Calculated properties

Q: What does optB88-vdW give for Sb2SSeTe (No. 160)?
A: The electron effective mass is 0.31 m_e.

Task: estimate the revTPSS result for SrPbTi2O6 (No. 123) (+0.75% (001) biaxial strain) (remark: doubtful: the result may have an error that comes from the set-up or the analysis).
Answer: electron effective mass 0.63 m_e

Q: What does PBE give for BaPbZr2O6 (No. 25) (+3% biaxial strain parallel to (001), zero out-of-plane strain) (remark: doubtful)?
A: The electron effective mass is 0.76 m_e.

Task: estimate the GLLB-SC result for a 2D sheet of GaSe (uniaxial strain of +1% parallel to the shortest primitive vector).
Answer: electron effective mass 0.17 m_e

Q: What does BLYP give for Ruddlesden-Popper Sr2ZrO4 (-3% (001) biaxial strain) (remark: doubtful)?
A: The electron effective mass is 0.52 m_e.

Task: estimate the LDA result for BaCaZr2O6 (Amm2) (on the lattice of BaSrZr2O6).
Answer: electron effective mass 0.82 m_e

Q: What does rVV10 give for Ga2AlBN4 (No. 8)?
A: The electron effective mass is 0.30 m_e.

Task: estimate the revPBE+D3 result for MgCd2SeTe2 (No. 156).
Answer: electron effective mass 0.10 m_e

Q: What does PBE give for K2BrI (P4/mmm)?
A: The electron effective mass is 0.37 m_e.

Task: estimate the AM05 result for CdHgZn2S4 (Cm) (-1% biaxial strain in the (100) plane).
Answer: electron effective mass 0.12 m_e

Task: estimate the PBE result for Pb2HfTiO6 (Pmm2) (+1.6% biaxial strain in the (001) plane, other dimensions held) (remark: doubtful).
Answer: electron effective mass 1.26 m_e

Task: estimate the PBEsol result for AlAsO4 (I-4) (+0.8% biaxial strain in the (001) plane).
Answer: electron effective mass 0.59 m_e

Q: What does PBE give for Sc2GeHfO7 (Cm) (+1% biaxial strain in the (001) plane)?
A: The electron effective mass is 1.66 m_e.

Q: What does LDA give for Cs3AgO (No. 194) (-3% biaxial strain parallel to (10-10), zero out-of-plane strain) (remark: doubtful)?
A: The electron effective mass is 0.48 m_e.

Task: estimate the PBE result for Y2ScInN4 (No. 119) (+4.5% biaxial strain parallel to (001), zero out-of-plane strain).
Answer: electron effective mass 0.37 m_e

Q: What does PBE give for B3PAsSb (No. 156)?
A: The electron effective mass is 0.33 m_e.

Task: estimate the r2SCAN result for AlInGa2O6 (No. 164).
Answer: electron effective mass 0.26 m_e

Q: What does LAK give for GeSiO4 (No. 187) (at a pressure of 8 GPa)?
A: The electron effective mass is 0.56 m_e.

Task: estimate the PBE result for monoclinic In2Ge2O7.
Answer: electron effective mass 0.24 m_e

Q: What does PBEsol give for SnGe4SiN8 (No. 6) (-2.4% uniaxial deformation along [100])?
A: The electron effective mass is 0.27 m_e.

Q: What does r2SCAN+D3(BJ) give for In3Ga5Se6S2 (No. 156)?
A: The electron effective mass is 0.15 m_e.

Task: estimate the PBEsol result for ScInN2 (R-3m) (+0.8% uniaxial strain along [0001]).
Answer: electron effective mass 0.68 m_e

Q: What does PBE give for Cs2SiCl3I3 (No. 160)?
A: The electron effective mass is 0.39 m_e.

Q: What does PBEsol give for MgZn5O6 (Cm) (-2% uniaxial strain along [100])?
A: The electron effective mass is 0.18 m_e.

Q: What does PBEsol+D3(BJ) give for Na3LiO2 (No. 224)?
A: The electron effective mass is 0.37 m_e.

Task: estimate the LDA result for Y2Sc3InN6 (No. 12).
Answer: electron effective mass 0.30 m_e

Task: estimate the PBE result for Bi2ScFeO6 (Cm) (remark: doubtful).
Answer: electron effective mass 2.93 m_e

Q: What does PBE give for PbGe2SiO8 (No. 5)?
A: The electron effective mass is 0.71 m_e.

Task: estimate the AM05 result for pyrochlore Pb2Ta2O7 (No. 227).
Answer: electron effective mass 0.99 m_e

Task: estimate the PBE result for Na3Ta2NbO9 (No. 164) (remark: doubtful).
Answer: electron effective mass 0.41 m_e

Task: estimate the rev-vdW-DF2 result for Al2PAs (No. 31) (remark: doubtful).
Answer: electron effective mass 0.34 m_e

Task: estimate the WC result for FeTeSe (No. 31) (remark: doubtful: the gap is so narrow that the bands may be inverted).
Answer: electron effective mass 1.24 m_e